Calculated properties

## gas-phase ion-pair formation e⁻ + Pt(vtms)(CO)2 → Pt(vtms)(CO)⁻ + CO⁺ + e⁻, vtms: vinyltrimethylsilane
B2GP-PLYP-D3(BJ)//ωB97X-D3(BJ) results
remark: not checked against measurements
thermochemical threshold energy at 0 K: 14.53 eV

## gas-phase dissociative electron attachment e⁻ + GaCl2(hfac) → GaCl(hfac) + Cl⁻, hfac: hexafluoroacetylacetonato
r2SCAN-D4//ωB97X-D3(BJ) results
remark: not checked against measurements
thermochemical threshold energy at 0 K: 0.76 eV

## gas-phase reaction e⁻ + Nb(i-C3H7)F₄ → NbF₄⁻ + i-C3H7⁺ + e⁻
PBE0-D3(BJ)//ωB97X-D3(BJ) results
remark: not checked against measurements
thermochemical threshold energy at 0 K: 8.03 eV

## the gas-phase dissociative electron attachment e⁻ + AsMe2(NHtBu) → AsMe2⁻ + NHtBu
CCSD(T)//ωB97X-D3(BJ) results
remark: not checked against measurements
thermochemical threshold energy at 0 K: 2.07 eV